When MoWCo4Ni2 (space group Cmmm) (-2.4% (010) biaxial strain) is calculated with r2SCAN, the theoretical E_gap is 0.0 eV.
When Hf2Ag5 (space group I4/mmm) is calculated with PBEsol, the DOS within ~0.2 eV of EF is 0.356 states/eV per atom.
When Sr2V2O5 (space group Pmmm) is calculated with PBEsol, the DOS within ~0.2 eV of EF is 0.482 states/eV per atom, the spin polarization near the Fermi level is 0.47 % and the highest spin magnetic moment among all atomic sites is 0.325 μB.
We ran PBEsol on TaTiW4 (space group C2/m) and found that its V/N is 16 Å³ per atom.